Simulation summary

Q: What does transition-state theory on optB88-vdW//r2SCAN+rVV10 give for the reaction O-[C4H12NSi]* + Hf(NMe2)4 → O-Hf(NMe2)3* + [C4H12NSi]NMe2 (Hf(NMe2)4 = tetrakis(dimethylamido)hafnium) at a full inhibitor layer of bis(dimethylamino)dimethylsilane (bound by SiMe2(NMe2)2 + H* → SiC4H12N* + C2H7N; 0.7 per nm²) on methylated amorphous SiO2 as a model for SiOCH, with 2.8 Si–CH3 nm⁻² and 1.4 OH nm⁻² (at a gas pressure of 10 Pa, in a 1.45 nm² simulation cell) (remark: not checked against measurements; one patch of a glass that a learned potential made; the slab may have a lower form; with estimated vibrations)?
A: The lg(k/s⁻¹) for the reaction starting from the adsorbed state, 250 °C is -11.7.